| formula | case | method | remark | result |
|---|---|---|---|---|
| the reaction CH3CH2C* → CH3CHC* + H* on Si/Ti-terminated Ti5Si3(0001) | - | rev-vdW-DF2 | the program warned about an electronic state; the barrier may be too low, as DFT didn't follow the whole path | C-H distance in the transition state (breaking bond) 1.83 Å; magnitude of the transition state's imaginary frequency (rigid slab) 453 cm-1; net Bader charge on the adsorbate in the transition state -1.44 e; zero-point correction to the forward barrier -0.16 eV |
| reaction CH2C(O)CHC(CH2)O* + O* → CH2C(O)CHC(CH)O* + OH* on the Pt(111) surface | - | rev-vdW-DF2 | - | C-H distance in the transition state (breaking bond) 1.49 Å; H-O distance in the transition state (forming bond) 1.15 Å; magnitude of the transition state's imaginary frequency (rigid slab) 1078 cm-1; net Bader charge on the adsorbate in the transition state -1.02 e; zero-point correction to the forward barrier -0.18 eV |
| the reaction CH3CH(CH3)OH* → CH3C(CH3)OH* + H* on Ru(0001) precovered with 5.9 Cl per nm² | 1.02 nm² cell | rev-vdW-DF2 | the barrier may be too high, as the path starts above the reactants' lowest state; the barrier may be too low, as DFT didn't follow the whole path | C-H distance in the transition state (breaking bond) 2.20 Å; magnitude of the transition state's imaginary frequency (rigid slab) 312 cm-1; net Bader charge on the adsorbate in the transition state 0.38 e; zero-point correction to the forward barrier -0.22 eV |
| the reaction CH3CCH* → CH2CCH* + H* on Al-terminated Ni2Al3(10-11) | - | rev-vdW-DF2 | - | C-H distance in the transition state (breaking bond) 1.63 Å; magnitude of the transition state's imaginary frequency (rigid slab) 1055 cm-1; net Bader charge on the adsorbate in the transition state -2.76 e; zero-point correction to the forward barrier -0.15 eV |
| the reaction Co(tmeda)Cl2* → Co(CH3N(CH3)CH2CHN(CH3)CH3)Cl2* + H* on Si-terminated CoSi2(111) precovered with 6.1 Co per nm² | 1.49 nm² cell, tmeda: tetramethylethylenediamine | rev-vdW-DF2 | the barrier may be too high, as the path starts above the reactants' lowest state | C-H distance in the transition state (breaking bond) 1.56 Å; magnitude of the transition state's imaginary frequency (rigid slab) 656 cm-1; net Bader charge on the adsorbate in the transition state -0.45 e; zero-point correction to the forward barrier -0.12 eV |
| the reaction cyclo[C(CHC)CH(O)CHCHCH]* + O* → cyclo[C(CHC)CH(O)CHCCH]* + OH* on Rh(100) | - | rev-vdW-DF2 | - | C-H distance in the transition state (breaking bond) 1.42 Å; H-O distance in the transition state (forming bond) 1.26 Å; magnitude of the transition state's imaginary frequency (rigid slab) 1592 cm-1; net Bader charge on the adsorbate in the transition state -1.60 e; zero-point correction to the forward barrier -0.14 eV |
| reaction Co(iPr-amd)2* → Co(CH3CH(CH3)NC(CH3)NC(CH3)CH3)(iPr-amd)* + H* on Co/Si-terminated CoSi(100) precovered with 2.6 CH3 per nm² | 1.56 nm² cell, iPr-amd: N,N'-diisopropylacetamidinate | rev-vdW-DF2 | the barrier may be far too high, as the path may not begin at the reactant's lowest pose | C-H distance in the transition state (breaking bond) 1.79 Å; magnitude of the transition state's imaginary frequency (rigid slab) 205 cm-1; net Bader charge on the adsorbate in the transition state -0.81 e; zero-point correction to the forward barrier -0.20 eV |
| Ni(CH2CHCH2)2* → Ni(CH2CHCH2)(CH2CHCH)* + H* on Al/Ni-terminated NiAl(110) with 10.7 H per nm² already adsorbed | supercell area of 0.94 nm² | rev-vdW-DF2 | the layer rearranges into a higher form than its reference, and a lower one may exist | C-H distance in the transition state (breaking bond) 1.84 Å; magnitude of the transition state's imaginary frequency (rigid slab) 319 cm-1; net Bader charge on the adsorbate in the transition state -1.62 e; zero-point correction to the forward barrier -0.19 eV |
| CH3C(CH2)N* → CH3C(CH)N* + H* on θ-CuAl2(101) (Al/Cu-terminated) | - | rev-vdW-DF2 | the surface itself rearranges | C-H distance in the transition state (breaking bond) 1.51 Å; magnitude of the transition state's imaginary frequency (rigid slab) 1094 cm-1; net Bader charge on the adsorbate in the transition state -2.55 e; zero-point correction to the forward barrier -0.16 eV |
| reaction Sc(Me-amd)Cp2* → Sc(cyclo[CCHCHCHCH])(Me-amd)(Cp)* + H* on Sc/Si-terminated ScSi(010) (axes c < a < b) | Me-amd: N,N'-dimethylacetamidinate | rev-vdW-DF2 | - | C-H distance in the transition state (breaking bond) 1.67 Å; magnitude of the transition state's imaginary frequency (rigid slab) 1003 cm-1; net Bader charge on the adsorbate in the transition state -1.61 e; zero-point correction to the forward barrier -0.18 eV |
| the reaction CH3OH* → CH2OH* + H* on Ir(111) precovered with 3.1 acac per nm² | 1.61 nm² cell, acac: acetylacetonate | rev-vdW-DF2 | the layer has a lower arrangement that the search missed; the search may have missed a lower arrangement of the layer | C-H distance in the transition state (breaking bond) 1.45 Å; magnitude of the transition state's imaginary frequency (rigid slab) 759 cm-1; net Bader charge on the adsorbate in the transition state 0.10 e; zero-point correction to the forward barrier -0.11 eV |